{"formula": "Cu2MgSnTe4", "sg": "I-42m", "xc": "r2SCAN+rVV10", "calculated density [g/cm3]": 5.48, "energy relative to the most stable decomposition products [meV atom⁻¹]": 28, "E_coh [eV per atom]": 3.28}
{"formula": "KTlSe₃", "sg": "#36", "xc": "the RPA on a reaction (on r2SCAN's orbitals)", "RPA energy of the decomposition reaction yielding solid selenium [eV per Se atom]": 0.06}
{"formula": "CaSb2Te4", "sg": "P-1", "xc": "r2SCAN+rVV10", "calculated density [g/cm3]": 5.66, "energy relative to the most stable decomposition products [meV atom⁻¹]": 33, "E_coh [eV per atom]": 3.15}
{"formula": "Rh4Si3As", "sg": "Pm", "xc": "r2SCAN+rVV10", "shear modulus G [GPa]": 100, "E [GPa]": 258.1}
{"formula": "BiSc(BO₃)₂", "sg": "#148", "xc": "DFT (r2SCAN)", "energy cost of O₂ loss [eV per molecule]": 4.53, "first-stage gravimetric O₂ release capacity [%]": 2.6}
{"formula": "Fe₁₅O₁₆", "sg": "#1", "xc": "the RPA on the spins' coupling (on r2SCAN+U's orbitals)", "RPA ferromagnetic stabilization energy [meV per magnetic atom]": -53}
{"formula": "NaZnAs", "sg": "#129", "xc": "DFT (r2SCAN)", "K_0 [GPa]": 44}
{"formula": "HfSn₂O₆", "sg": "#136", "xc": "DFT (r2SCAN)", "calculated density [g/cm3]": 7.69, "energy relative to the most stable decomposition products [meV atom⁻¹]": 35, "E_coh [eV per atom]": 5.79}
{"formula": "Ag₃(SeO₄)F", "sg": "#215", "xc": "AFQMC on the volume (with the RPA's size correction)", "bulk modulus from auxiliary-field quantum Monte Carlo [GPa]": 69.7, "V_AFQMC [Å³/atom]": 14.81, "auxiliary-field quantum Monte Carlo correction to the volume [%]": 0.4}
{"formula": "Mo₁₃O₃₃", "sg": "#1", "xc": "r2SCAN+U", "formation energy from the elements [eV per atom]": -1.92}
{"formula": "InSbS₂", "sg": "#166", "xc": "hybrid DFT (HSE06)", "calculated band-gap energy [eV]": 0.00}
{"formula": "SrNi₂(AsO₄)₂", "sg": "#148", "case": "(0001) surface", "xc": "r2SCAN+U", "ionization energy [eV]": 5.78}
{"formula": "SnV₆O₁₂", "sg": "#2", "xc": "a test of r2SCAN+U's magnetic order (no splitting calculated)", "remark": "not an altermagnet", "average altermagnetic spin splitting (HSE06) [eV]": 0.000}
{"formula": "Rb₂AsCl₅", "sg": "#14", "xc": "r2SCAN+rVV10", "net magnetic moment μ [μ_B/atom]": 0.00}
{"formula": "Ag₂InAlTe₄", "sg": "#82", "xc": "the RPA on the bulk modulus (on r2SCAN's orbitals)", "B_RPA [GPa]": 46.5}
{"formula": "Sc₄FeAl₃", "sg": "#123", "xc": "DFT (r2SCAN)", "average volume per atom [Å³/atom]": 18.6}